DFT results

Formula; Space group; Functional; Energy of the lowest d-d exciton by the Bethe-Salpeter equation [eV]
FHMgO11Si4V2; P1; the spin-polarised Bethe-Salpeter equation (on G0W0's levels from HSE06); 1.09